DFT results

sodium sulfide (space group P6$_3$/mmc) was studied in DFT (r2SCAN), where its calculated band gap E$_g$ equals 2.5 eV.
Within PBE+U, BaMn$_3$O$_{12}$V$_4$ (space group P1) is found to have a ΔH$_f$ of -2.4 eV/atom.